Calculated properties

When the NiAu$_{4}$Ag (101) surface in P4/mmm (11.1-Å-thick slab) is calculated with DFT-PBEsol, the work function is 5.1 eV.
When the (001) surface of Ru3Rh2CoAl6 in Immm (18.8 Å film) is calculated with N12, the work function is 4.5 eV.
When the Hf$_{2}$Zr$_{2}$C$_{3}$ (001) surface in P$\bar{1}$ (5.6-Å-thick slab) is calculated with DFT-r2SCAN, the work function is 3.0 eV.
When the Li$_{8}$Pb$_{3}$ (110) surface in C2/m (8.1-Å-thick slab) is calculated with DFT-HSE06, the work function is 3.8 eV.
We ran DFT-HSE06 on the YZnRhGe$_{2}$ (100) surface in I$\bar{4}$m2 (4.0-Å-thick slab) and found that its work function is 4.0 eV.
When the Hf$_{2}$PdCu (110) surface in P4/mmm (4.6-Å-thick slab) is calculated with r²SCAN+SOC, the work function is 4.0 eV.
When a two-dimensional crystal of TiZrTaSe$_{6}$ in R3 (1 layer thick) is calculated with MGGAC, the work function is 5.4 eV.
When the MoCo$_{5}$ (10$\bar{1}$0) surface in P$\bar{6}$2m (11.3-Å-thick slab) is calculated with DFT-HSE06, the work function is 4.6 eV.
We ran DFT-PBEsol on the Mg$_{2}$NiSi (11$\bar{2}$0) surface in P6$_{3}$/mmc (4.1-Å-thick slab) and found that its work function is 3.9 eV.
When the Ca$_{2}$LaN$_{2}$ (11$\bar{2}$0) surface in R$\bar{3}$m (7.4-Å-thick slab) is calculated with DFT-r2SCAN (remark: doubtful), the work function is 2.0 eV.
When the ruthenium dinitride (100) surface in Pnnm (4.1-Å-thick slab) is calculated with HSEsol+SOC, the work function is 4.9 eV.
We ran DFT-HSE06 on the Y$_{3}$Cu$_{2}$Zn$_{4}$ (001) surface in C2/m (22.7-Å-thick slab) and found that its work function is 3.1 eV.
When a sheet of BiGaSnTe in R3m (2 layers) is calculated with rVV10 (remark: doubtful), the work function is 4.2 eV.
We ran HISS+SOC on the LiSbS (010) surface in P2$_{1}$/m (15.2-Å-thick slab) (remark: doubtful) and found that its work function is 4.4 eV.
We ran DFT-r2SCAN on a (10$\bar{1}$0)-oriented film of SrMgAg$_{2}$Ga$_{2}$ (~12 Å thick, outermost Ag replaced by Zn) (remark: doubtful) and found that its work function is 4.2 eV.
We ran DFT-r2SCAN on the YIrSi (010) surface in Pnma (4.2-Å-thick slab) and found that its work function is 2.8 eV.